| compound | system | method | remark | result |
|---|---|---|---|---|
| inward F diffusion step at the CoSi(100) surface terminated by Co and Si | the most weakly bound atom of an adsorbed layer of 5.1 F atoms/nm² (4 per cell), with the others left on the surface, from its most stable site up to 2.15 Å deep to that 2.15 to 4.3 Å deep | rev-vdW-DF2 | not checked against measurements; the saddle leads to a state with a displaced host atom; not the effective barrier, as the route passes a lower minimum that would trap the atom | E_TS − E_IS without zero-point energy 1.44 eV |
| gas-phase dissociative ionization e⁻ + Ta(NtBu)(NMe2)3 → Ta(NtBu)(NMe2)2 + NMe2⁺ (rearranged) + 2 e⁻ | - | PBE0-D3(BJ)//ωB97X-D3(BJ) | not checked against measurements | thermochemical threshold E_th(0 K) 9.76 eV |
| exchange reaction ScCl3(g) + Ga(CH3)3(g) → Sc(CH3)Cl2(g) + Ga(CH3)2Cl(g) | - | r2SCAN-D4//ωB97X-D3(BJ) | not checked against measurements | ΔH of reaction at 298 K 67.8 kJ mol⁻¹ |
| amorphous oxide with a metal composition of In:Ga:Zn = 2:1:3 | O atom (bonded to 2 In and 2 Zn; 3.27 Å from the defect) at an O vacancy (charge 0; the missing O was bonded to 3 In and 1 Zn; nearest metals Zn at 1.9 Å, In at 1.9 Å, In at 2.1 Å, In at 2.3 Å and Ga at 3.3 Å) | HSE06 on r2SCAN geometries | such values missed their lab check; a learned potential made the glass | nuclear quadrupole coupling constant C_Q of ¹⁷O 1.14 MHz |